formula, case, functional, remark, E_TS − E(gas-phase reactant) [eV]
"loss of one H atom from adsorbed HCHO to the Mo(110) surface, leaving HCO* and H*, at a CH₂CHCH₂ precoverage of 2.7 per nm²", surface cell area 1.12 nm², RPBE//rev-vdW-DF2, any barrier to entering the layer is left out, -0.81